First-principles data

## BaGa$_3$Mg (I$\bar{4}$m2), (100) surface, 6.8 Å thick
HISS results
vacuum work function: 3.6 eV

## Cr$_2$V$_3$W$_3$, (010) film, thickness ≈ 8 Å, indexed as {110} in the underlying tetragonal cell
HSE12s results
vacuum work function: 4.9 eV

## Ag$_3$Br$_3$Cl$_2$ (Cm)
PBEsol results
enthalpy of formation: -0.4 eV/atom

## Al$_3$V$_2$ (P4/m), germanium atom occupying an aluminum lattice site (Ge$_{\mathrm{Al}}$) (next to 6 Al and 6 V), 1 in every 18 substituted
LDA results
density of states within about 0.4 eV of the Fermi energy: 0.745 states/eV per atom

## MgO$_2$Zn (P4/nmm), (100) surface, 6.0 Å thick
r²SCAN results
calculated band-gap energy: 1.3 eV
measured: Mg0.5Zn0.5O (alloy): band gap 4.5 eV (film)

## Fe$_2$O$_7$P$_2$ (C2/m), (010) surface, 4.0 Å thick
optPBE-vdW results
calculated band-gap energy: 0.7 eV

## Hf3Zr6Ti3Fe2Se4 (P31m)
AM05 results
remark: doubtful: it includes the strain energy of another functional's geometry
enthalpy of formation: -0.7 eV/atom

## FeMn$_2$Ni$_8$Pt (Cm)
PBEsol+DMFT results
largest lasting magnetic moment of any d shell in the paramagnetic regime: 3.564 μB
maximum instantaneous local moment of a d shell: 3.719 μB

## B5N3As2 (Cm)
r2SCAN+D3(BJ)+SOC results
calculated maximum bandgap in the neighbourhood of the Fermi energy: 0.235 eV
calculated HOMO-LUMO energy gap ΔE$_{HL}$: 0.235 eV

## HgTe$_2$Zn (I$\bar{4}$2d), (110) surface, 8.9 Å thick
r²SCAN results
surface energy per unit area: 0.2 J m⁻²

## Cu$_2$GeLaSi (I4mm), indium atom occupying a silicon lattice site (In$_{\mathrm{Si}}$), 1 in every 5 substituted
PBEsol results
density of states within about 0.4 eV of the Fermi energy: 0.318 states/eV per atom

## BeHg$_2$Te$_5$Zn$_2$ (P1)
HSEsol results
calculated band-gap energy: 1.4 eV

## TlSe-type InKS$_2$ (I4/mcm), neutral hydrogen interstitial (H$_{\mathrm{i}}$), 32-site supercell
r²SCAN results
maximum atomic displacement in the host lattice: 0.122 Å

## PtPd3P (C2/m)
r²SCAN results
density of states within about 0.2 eV of the Fermi energy: 0.409 states/eV per atom

## C$_2$Hf$_2$N$_5$Ti$_5$ (P$\bar{1}$), oxygen atom occupying a nitrogen lattice site (O$_{\mathrm{N}}$) (next to 6 Ti), 1 in every 10 substituted
PBEsol results
density of states within about 0.4 eV of the Fermi energy: 0.338 states/eV per atom

## AlCl3 (R-3), sheet, 1 layer
rev-vdW-DF2 results
EA: 2.4 eV

## WMo8 (I4/mmm), neutral W-on-Mo antisite (next to 8 Mo), 27-atom cell
LDA results
density of states within about 0.4 eV of the Fermi energy: 0.643 states/eV per atom

## GaHf$_2$N (R$\bar{3}$m)
r2SCAN+rVV10+SOC results
density of states within about 0.4 eV of the Fermi energy: 0.327 states/eV per atom

## CaPb2Br6 (C2/m), sheet, 1 layer
LDA results
ionisation energy: 7.2 eV

## Ga$_4$SSe$_3$ (C2/m), sheet, 2 layers thick
r2SCAN+rVV10 results
ionisation energy: 5.9 eV

## CaCu$_2$Ge$_2$Sc (P$\bar{3}$m1), (11$\bar{2}$0) surface, 4.2 Å thick
LDA results
density of states within about 0.2 eV of the Fermi energy: 0.648 states/eV per atom

## Cu$_8$Pt$_2$Rh (C2/m), (100) surface, 12.7 Å thick
BEEF-vdW results
remark: doubtful: it includes the strain energy of another functional's geometry
surface energy per unit area: 1.8 J m⁻²

## BiCa$_2$CdSb (Cmc2$_1$)
PET-OMat-S (machine-learned potential) results
G$_{Hill}$: 16.91 GPa
isotropic Young's modulus in the Voigt–Reuss–Hill (VRH) scheme: 43.29 GPa
polycrystalline Poisson's ratio ν (Hill average): 0.280
polycrystalline longitudinal elastic wave velocity v$_l$: 3.139 km s⁻¹
transverse elastic wave velocity in the polycrystal: 1.736 km s⁻¹
elastic-constant Debye temperature T$_D$: 183.4 K

## In3AlSe6 (Cm), Zr substituting for In (4-fold site), 1 in 12
HSE06+D3(BJ) results
remark: doubtful
total magnetic moment per cell: 0.000 μB
largest on-site spin moment: 0.000 μB